{"compound": "Fr2PuBr6", "space_group": "P-3m1", "method": "r2SCAN+rVV10", "formation energy [eV/atom]": -1.88}
{"compound": "SrPdBN", "space_group": "P4/nmm", "method": "DFT (r2SCAN)", "formation energy [eV/atom]": -0.99}
{"compound": "AgHfF6", "space_group": "Fm-3m", "method": "DFT (r2SCAN)", "formation energy [eV/atom]": -2.96}
{"compound": "SbO(AsO4)", "space_group": "C2/c", "method": "DFT (r2SCAN)", "formation energy [eV/atom]": -1.38}
{"compound": "Ba4OI6", "space_group": "P63mc", "method": "r2SCAN+rVV10", "formation energy [eV/atom]": -2.31}
{"compound": "Hf2Fe2Zn", "space_group": "Immm", "method": "DFT (r2SCAN)", "formation energy [eV/atom]": -0.07}
{"compound": "Y5Bi2", "space_group": "C2/c", "method": "r2SCAN+rVV10", "formation energy [eV/atom]": -0.59}
{"compound": "AgCm3SnS7", "space_group": "P63", "method": "DFT (r2SCAN)", "formation energy [eV/atom]": -1.55}